DFT results

Formula; Space group; Theory; vib. free energy (50 K) [meV/atom]; vib. free energy (100 K) [meV/atom]; vib. free energy (200 K) [meV/atom]; vib. free energy (298 K) [meV/atom]; vib. free energy (600 K) [meV/atom]; vib. free energy (1000 K) [meV/atom]
tetragonal F5H4K; I4_1/a, No. 88; r²SCAN; 140; 137; 123; 103; 10; -159
rhombohedral ordered BaSe0.5S0.5; R-3m, No. 166; r²SCAN+rVV10; 20; 14; -12; -51; -212; -487
orthorhombic Gd2O4SiTe; Pbcm, No. 57; r²SCAN; 64; 62; 49; 28; -72; -260
Er2S3; Pnma; r²SCAN; 35; 32; 14; -13; -140; -367
tetragonal thorium(IV) chloride (ThCl4); I4_1/a, No. 88; r²SCAN+rVV10; 30; 25; 5; -27; -165; -409
ScPt2Si; Cmcm; r²SCAN; 34; 30; 11; -18; -149; -383
GeVO4; I41md; r²SCAN+U; 80; 79; 74; 62; -6; -150
Tl2Ni(H2P2O7)2·2H2O; P-1; r²SCAN+U+rVV10; 142; 140; 130; 116; 44; -95